When the aqueous oxidation of the Si-Sb bond of Si(OH)3-SbH2 (a cluster model of antimony-doped silicon) by peracetic acid (one-step oxidation, [etchant] = 1 M, 3 extra explicit H2O) is calculated with ωB97M-V/SMD//B3LYP-D4 (remark: this method missed its lab check; the change with temperature is unreliable), the Gibbs energy barrier at 80 °C (largest rise from the reactants or any minimum reached first) is 85.5 kJ/mol and the log10 of the Eyring rate per bond in s⁻¹ (80 °C, 1 mol/L of etchant) is 0.2.

We ran ωB97M-V/SMD//B3LYP-D4 on aq. HO2⁻ oxidation of Si(SiH3)F2-SiH3 (Si-Si bond, Si cluster model) (explicit solvation by 6 extra waters, 1 molar etchant, oxidation in more than one elementary step) (remark: this method missed its lab check; the change with temperature is unreliable; another of the molecules may react from a side branch more easily) and found that its Gibbs energy barrier at 80 °C (largest rise from the reactants or any minimum reached first) is 30.1 kJ/mol and its log10 of the Eyring rate per bond in s⁻¹ (80 °C, 1 mol/L of etchant) is 8.4.

When HF-induced Si–H bond breaking in the silicon model cluster Si(SiH3)3–H in water (microsolvated with 1 extra H2O, 1 mol·L⁻¹ etchant, adduct-free direct route) is calculated with ωB97M-V/SMD//B3LYP-D4 (remark: this method missed its lab check; the change with temperature is unreliable), the Gibbs energy barrier at 80 °C (largest rise from the reactants or any minimum reached first) is 161.3 kJ/mol and the log10 of the Eyring rate per bond in s⁻¹ (80 °C, 1 mol/L of etchant) is -11.0.

We ran ωB97M-V/SMD//B3LYP-D4 on low-k OSG Si-O scission by OH⁻(aq) with N(CH3)4⁺(aq) (cluster model Si(CH3)2(OH)-OSiH3) (explicit solvation by 3 extra waters, 1 molar etchant in preassociated form, associative channel) (remark: this method missed its lab check; the change with temperature is unreliable) and found that its Gibbs energy barrier at 80 °C (largest rise from the reactants or any minimum reached first) is 63.2 kJ/mol and its log10 of the Eyring rate per bond in s⁻¹ (80 °C, 1 mol/L of preassociated etchant) is 3.5.

When the wet-etch step in which aqueous OH⁻ breaks the Ta-O bond of the Ta2O5 cluster model TaO(OH)2-OTaO(OH)2 (with 4 extra water molecules treated explicitly, 1 mol L⁻¹ etchant, via hydrolysis) is calculated with ωB97M-V/SMD//B3LYP-D4 (remark: this method missed its lab check; the change with temperature is unreliable; the metal has fewer neighbors than in many solids, so may react far more easily than its film; the metal may hold too few waters; ωB97M-V's barriers on metals are below measured ones; forms with a further bridge, which can be much lower, were left out), the Gibbs energy barrier at 80 °C (largest rise from the reactants or any minimum reached first) is 58.1 kJ/mol and the log10 of the Eyring rate per bond in s⁻¹ (80 °C, 1 mol/L of etchant) is 4.3.

We ran ωB97M-V/SMD//B3LYP-D4 on Si–O bond cleavage in Si(OH)3-OSi(CH3)3 (silylated oxide or low-k film cluster model) by HF2⁻ in aqueous solution (3 additional explicit H₂O, etchant at 1 mol L⁻¹, associative reaction path) (remark: this method missed its lab check; the change with temperature is unreliable) and found that its Gibbs energy barrier at 80 °C (largest rise from the reactants or any minimum reached first) is 93.3 kJ/mol and its log10 of the Eyring rate per bond in s⁻¹ (80 °C, 1 mol/L of etchant) is -0.9.

We ran ωB97M-V/SMD//B3LYP-D4 on the aqueous cleavage of the Ge-Ge bond of Ge(OGeH3)2(GeH3)-GeH3 (a cluster model of germanium under its native oxide) by water (microsolvated by 3 additional waters, in pure water, associative channel) (remark: this method missed its lab check; the change with temperature is unreliable; ωB97M-V's barriers for Ge and SiGe are far above those from measured etch rates) and found that its Gibbs energy barrier at 80 °C (largest rise from the reactants or any minimum reached first) is 149.0 kJ/mol, its log10 of the Eyring rate per bond in s⁻¹ (80 °C, in pure water) is -9.2, its Gibbs energy barrier at 160 °C (largest rise from the reactants or any minimum reached first) is 164.5 kJ/mol and its log10 of the Eyring rate per bond in s⁻¹ (160 °C, in pure water) is -6.9.

When the aqueous cleavage of the Ge-H bond of Ge(GeH3)3-H (a cluster model of germanium) by acid hydrolysis with H3O⁺ (1 M etchant, +3 explicit H2O, direct reaction, no adduct formed) is calculated with ωB97M-V/SMD//B3LYP-D4 (remark: this method missed its lab check; the change with temperature is unreliable; ωB97M-V's barriers for Ge and SiGe are far above those from measured etch rates), the Gibbs energy barrier at 80 °C (largest rise from the reactants or any minimum reached first) is 153.3 kJ/mol, the log10 of the Eyring rate per bond in s⁻¹ (80 °C, 1 mol/L of etchant) is -9.8, the Gibbs energy barrier at 160 °C (largest rise from the reactants or any minimum reached first) is 167.7 kJ/mol and the log10 of the Eyring rate per bond in s⁻¹ (160 °C, 1 mol/L of etchant) is -7.3.

We ran ωB97M-V/SMD//B3LYP-D4 on aq. H2SO5 oxidation of SiH(OH)2-GeH3 (Si-Ge bond, SiGe cluster model) (3 more explicit waters, c(etchant) = 1 mol/L, etchant preassembled, oxidation in multiple steps) (remark: this method missed its lab check; the change with temperature is unreliable; ωB97M-V's barriers for Ge and SiGe are far above those from measured etch rates) and found that its Gibbs energy barrier at 80 °C (largest rise from the reactants or any minimum reached first) is 89.3 kJ/mol, its log10 of the Eyring rate per bond in s⁻¹ (80 °C, 1 mol/L of preassociated etchant) is -0.3, its Gibbs energy barrier at 130 °C (largest rise from the reactants or any minimum reached first) is 98.1 kJ/mol and its log10 of the Eyring rate per bond in s⁻¹ (130 °C, 1 mol/L of preassociated etchant) is 0.2.

We ran ωB97M-V/SMD//B3LYP-D4 on Si nitride Si-N scission by HF (Si(NH2)2(OH)-NHSiH3 cluster, aqueous phase) (no further explicit solvent waters, etchant at 1 M, associative pathway) (remark: this method missed its lab check; the change with temperature is unreliable; probably overstates the barrier, as another protonated group would leave first; ωB97M-V's Si-N barriers are far below those from measured etch rates) and found that its Gibbs energy barrier at 80 °C (largest rise from the reactants or any minimum reached first) is 117.1 kJ/mol and its log10 of the Eyring rate per bond in s⁻¹ (80 °C, 1 mol/L of etchant) is -4.5.

When Si–O bond cleavage in Si(OH)3-OH via acid hydrolysis with H3O⁺ in water (4 additional explicit H₂O, etchant at 1 mol L⁻¹, associative reaction path) is calculated with ωB97M-V/SMD//B3LYP-D4 (remark: this method missed its lab check; the change with temperature is unreliable; probably too high, as the hydronium must stay beside the bond), the Gibbs energy barrier at 80 °C (largest rise from the reactants or any minimum reached first) is 80.6 kJ/mol, the log10 of the Eyring rate per bond in s⁻¹ (80 °C, 1 mol/L of etchant) is 0.9, the Gibbs energy barrier at 160 °C (largest rise from the reactants or any minimum reached first) is 97.5 kJ/mol and the log10 of the Eyring rate per bond in s⁻¹ (160 °C, 1 mol/L of etchant) is 1.2.

We ran ωB97M-V/SMD//B3LYP-D4 on the aqueous cleavage of the Ge-O bond of Ge(GeH3)(OH)2-OGeH3 (a cluster model of germanium's native oxide) by acid hydrolysis with H3O⁺ (3 additional explicit H₂O, etchant at 1 mol L⁻¹, associative reaction path) (remark: this method missed its lab check; the change with temperature is unreliable; probably too high, as the hydronium must stay beside the bond) and found that its Gibbs energy barrier at 80 °C (largest rise from the reactants or any minimum reached first) is 53.6 kJ/mol, its log10 of the Eyring rate per bond in s⁻¹ (80 °C, 1 mol/L of etchant) is 4.9, its Gibbs energy barrier at 160 °C (largest rise from the reactants or any minimum reached first) is 70.9 kJ/mol and its log10 of the Eyring rate per bond in s⁻¹ (160 °C, 1 mol/L of etchant) is 4.4.

When Hf-O bond breaking by HF(aq) plus H3O⁺(aq) in HfO2 modeled as a HfF3-OHf(OH)3 cluster (3 additional explicit water molecules, 1 M preassociated etchant, incoming ligand binds to the metal first) is calculated with ωB97M-V/SMD//B3LYP-D4 (remark: this method missed its lab check; the change with temperature is unreliable; the metal has fewer neighbors than in many solids, so may react far more easily than its film; the metal may hold too few waters; ωB97M-V's barriers on metals are below measured ones; forms with a further bridge, which can be much lower, were left out), the Gibbs energy barrier at 80 °C (largest rise from the reactants or any minimum reached first) is 44.1 kJ/mol and the log10 of the Eyring rate per bond in s⁻¹ (80 °C, 1 mol/L of preassociated etchant) is 6.3.

When Si-C bond oxidation by H2SO5(aq) (low-k organosilicate, cluster model Si(OH)2F-CH3) (3 more explicit waters, c(etchant) = 1 mol/L, etchant preassembled, oxidation in multiple steps) is calculated with ωB97M-V/SMD//B3LYP-D4 (remark: this method missed its lab check; the change with temperature is unreliable; probably too high, as this functional overestimates saddles with a long O-O bond), the Gibbs energy barrier at 80 °C (largest rise from the reactants or any minimum reached first) is 157.8 kJ/mol, the log10 of the Eyring rate per bond in s⁻¹ (80 °C, 1 mol/L of preassociated etchant) is -10.5, the Gibbs energy barrier at 130 °C (largest rise from the reactants or any minimum reached first) is 167.7 kJ/mol and the log10 of the Eyring rate per bond in s⁻¹ (130 °C, 1 mol/L of preassociated etchant) is -8.8.

When the aqueous oxidation of the Si-Ge bond of SiF3-Ge(SiH3)3 (a cluster model of SiGe) by peracetic acid (3 further explicit waters, etchant at 1 mol/L, multistep oxidation) is calculated with ωB97M-V/SMD//B3LYP-D4 (remark: this method missed its lab check; the change with temperature is unreliable; ωB97M-V's barriers for Ge and SiGe are far above those from measured etch rates), the Gibbs energy barrier at 80 °C (largest rise from the reactants or any minimum reached first) is 53.0 kJ/mol and the log10 of the Eyring rate per bond in s⁻¹ (80 °C, 1 mol/L of etchant) is 5.0.

We ran ωB97M-V/SMD//B3LYP-D4 on H3PO4-mediated hydrolysis of the Si-O bond in the Si(CH2OH)(OH)2-OSiH3 cluster (low-k film or silane monolayer model) in aqueous solution (3 additional explicit H₂O, etchant at 1 mol L⁻¹, associative reaction path) (remark: this method missed its lab check; the change with temperature is unreliable) and found that its Gibbs energy barrier at 80 °C (largest rise from the reactants or any minimum reached first) is 89.0 kJ/mol, its log10 of the Eyring rate per bond in s⁻¹ (80 °C, 1 mol/L of etchant) is -0.3, its Gibbs energy barrier at 160 °C (largest rise from the reactants or any minimum reached first) is 107.7 kJ/mol and its log10 of the Eyring rate per bond in s⁻¹ (160 °C, 1 mol/L of etchant) is 0.0.